{"formula": "Co_2 on F-terminated Si(100)-(2×1), one F per dimer atom", "case": "lowest-energy isomer located, incl. any surface reaction", "xc": "r2SCAN+rVV10", "remark": "this method missed its lab check; an atom lies within the surface; it reacts with the surface, and a lower structure may well be missing", "cluster binding energy per atom vs. separated adatoms on the surface (positive = bound) [eV]": 0.08, "binding energy per atom relative to free atoms (positive = bound) [eV]": 3.87}
{"formula": "Pd_3 cluster on low-cristobalite SiO2(101) with 4.9 single silanol groups per square nanometre", "case": "lowest-lying isomer found, unreacted with the support", "xc": "rev-vdW-DF2", "remark": "the same calculation in r2SCAN+rVV10 missed its lab check; rests on an intact structure that is metastable against reacting with the surface", "cluster binding energy per atom vs. separated adatoms on the surface (positive = bound) [eV]": 0.59, "detachment energy of one atom to an isolated adatom [eV]": 1.24, "E_form per atom (vs. bulk metal) [eV]": 2.28, "binding energy per atom relative to free atoms (positive = bound) [eV]": 1.74}
{"formula": "4-atom Rh cluster on TiN(111), with a full layer of O in the places of the next N, and H on one O in three", "case": "lowest-lying isomer found, unreacted with the support", "xc": "RPBE", "remark": "the same calculation in r2SCAN+rVV10 missed its lab check; rests on an intact structure that is metastable against reacting with the surface; an idealized termination", "cluster binding energy per atom vs. separated adatoms on the surface (positive = bound) [eV]": 1.36, "detachment energy of one atom to an isolated adatom [eV]": 1.95, "E_form per atom (vs. bulk metal) [eV]": 2.52, "binding energy per atom relative to free atoms (positive = bound) [eV]": 2.46, "binding energy relative to separate adsorbed clusters of 2 and 2 atoms (positive if bound) [eV]": 3.01}